Within r²SCAN+U, KCrO2 (space group R-3m) is found to have a FM stabilisation energy with both spin configurations on a common structure of -5.4 meV per magnetic atom, a change in ferromagnetic stabilization energy per 1% increase in volume of 1.86 meV per magnetic atom, a ratio of magnetic moment magnitudes, parallel to antiparallel spin order of 1.01, a relative volume excess of the ferromagnetic state over the antiparallel spin state of 0.47 %, a magnitude of the shift in the ferromagnetic stabilization energy relative to antiparallel order for a 1% larger cell volume of 1.86 meV per magnetic atom and an unsigned relative volume change to equalize the energies of the two spin orders of 1.4 %.